cassiterite (SnO<sub>2</sub>), defect pair of a Sn vacancy defect and a substitutional Ta impurity at the Sn site (v<sub>Sn</sub>–Ta<sub>Sn</sub>), charge -2, spin 1/2, about C1 symmetry, nucleus: Sn with 6 O at 2.06 to 2.08 Å, 3.57 Å from the atom with the most spin by PBEsol on HSE06 geometries (remark: the isotropic part lacks core polarization) -> ¹¹⁹Sn isotropic hyperfine parameter 37.1 MHz, anisotropic part (A∥ − a)/2 of the ¹¹⁹Sn hyperfine interaction -0.88 MHz